Computed values

crystal, system, functional, remark, reduction of the lattice thermal conductivity at 300 K [%], added thermal resistivity at 300 K [m K/kW]
β-silicon carbide, "Cl at an interstitial site (Cl_i), q = +1, n_def = 1 × 10²⁰ cm⁻³, no scattering by free carriers", PBEsol (partly with r²SCAN force constants) + T-matrix and Boltzmann transport, "the same calculation in r2SCAN missed its lab check on dopants that give free carriers; the defect's scattering is probably a little low; may not be converged in the phonon mesh; from a small supercell, whose images affect the defect strongly", 55, 2.5